DFT results

HSE gives SrW2O6 in C2/m (-1% biaxial strain in the (001) plane) a frequency of the lowest Γ-point optical mode (negative values denote imaginary frequencies) of 111.3 cm^-1.

DFT-LDA gives KScSSe in P3m1 (remark: doubtful) a conduction-band effective mass of 1.06 m_0.